Computed values

ScTa2C3 (C2/m) by DFT-r2SCAN -> compression modulus 279 GPa
AuZn3 (10-10) surface (P63/mmc) by DFT-r2SCAN -> surface energy per unit area 0.75 J/m²
Pt2Te (P63/mmc), interstitial H atom by DFT-r2SCAN -> E_bind (single H interstitial) -0.22 eV, ΔV_rel(H_i) 5.0 Å^3, change in total magnetization of the cell upon insertion of one H atom 0.00 μB
Pb (211) surface (Fm-3m) by r2SCAN+rVV10 -> workfunction 3.84 eV [measured: Pb (fcc, Fm-3m): work function = 4.25 eV (photoelectric emission)]